First-principles data

Formula; Symmetry; System; Functional; Remark; Result; lab value
NaLa2(CO3)3F; P-6m2; -; DFT (r2SCAN); -; "mean phonon frequency (Na) 187 cm-1; mean phonon frequency (La) 138 cm-1; mean phonon frequency (C) 1013 cm-1; mean phonon frequency (O) 500 cm-1; mean phonon frequency (F) 218 cm-1"; -
SnTiMg₂O₆; #146; -; DFT (r2SCAN); -; "refractive indices for light polarised (across c) 2.078; refractive indices for light polarised (along c) 2.057"; -
IrInCa₂O₆; #14; -; PBEsol+U; -; highest polar longitudinal frequency 682 cm-1; -
Al₂MgO₄; #156; -; DFT (r2SCAN); -; static permittivity 8.1; Al2MgO4 (spinel): static permittivity 8.75 (ceramic, microwave frequency, sintered at 1460 C)
La₂Se₂S; #36; -; r²SCAN+rVV10 and r²SCAN; -; "elastic constant (C11) 108 GPa; elastic constant (C12) 41.4 GPa; elastic constant (C13) 53.2 GPa; elastic constant (C22) 98.0 GPa; elastic constant (C23) 42.2 GPa; elastic constant (C33) 76.2 GPa"; -
MnCrAs; #129; -; DFT (r2SCAN); without LO-TO splitting; top optical phonon 257 cm-1; -
WNa₃KO₅; #12; holes; HSE06+SOC; The holes are so heavy that they may hop rather than move in bands, which the calculation assumes; "Seebeck coefficient at 600 K (doping 1e+18 per cm³) 808 μV/K; Seebeck coefficient at 600 K (doping 1e+19 per cm³) 610 μV/K; Seebeck coefficient at 600 K (doping 1e+20 per cm³) 411 μV/K; Seebeck coefficient at 600 K (doping 1e+21 per cm³) 211 μV/K"; -
MnK₃H₅; #140; -; r²SCAN and HSE06; -; "strongest infrared line 458 cm-1; strongest infrared line's intensity 2680 km/mol; total infrared intensity 9867 km/mol; highest polar longitudinal frequency 1459 cm-1"; -
SnCuTb₃S₇; #173; at 600 K; DFT (r2SCAN); -; "cubic forces at classical thermal displacements percent of harmonic 26; four phonon percent of heat carrying phonons scattering 14; tunnelling percent of conductivity 33"; -
LaFe3(BO3)4; R32; at 600 K; r²SCAN+U; -; "frequency below which heat is carried in 100 nm grains (50%) 99 cm-1; frequency below which heat is carried in 100 nm grains (90%) 267 cm-1"; -
ordered In₂Se₀.₅S₂.₅; #59; -; r²SCAN+rVV10; -; "nearest neighbours (In–S) 2.47 Å; nearest neighbours (In–Se) 2.58 Å"; -
BaBPO₅; #154; -; DFT (r2SCAN); signs depend on the cell's orientation; "ions' part of the Pockels coefficient (r11) 0.31 pm/V; ions' part of the Pockels coefficient (r41) 0.28 pm/V"; -
Cs2LiVO4; Cmc21; holes; r²SCAN+SOC; The holes are so heavy that they may hop rather than move in bands, which the calculation assumes; "highest power factor over relaxation time (300 K) 11 ×10¹⁰ W/(m K² s); highest power factor over relaxation time (600 K) 11 ×10¹⁰ W/(m K² s); highest power factor over relaxation time (900 K) 10 ×10¹⁰ W/(m K² s)"; -
LaRh2Zn4; P42/mnm; -; DFT (r2SCAN); -; "root mean square Fermi speed 0.65 ×10⁶ m/s; coupling weighted logarithmic mean phonon energy 9.8 meV; coupling weighted root mean square phonon energy 13 meV; lambda times mean square phonon energy 64 meV²; phonon energy below which half of lambda lies 9.6 meV; highest phonon energy 28 meV"; -
SnZnBa₂S₅; #36; at 300 K; r²SCAN+rVV10; -; "median speed (heat carriers along the best direction) 1.5 km/s; median lifetime (heat carriers along the best direction) 8.3 ps"; -
PdCaF₅; #15; -; r²SCAN and HSE06; -; static permittivity 5.8; -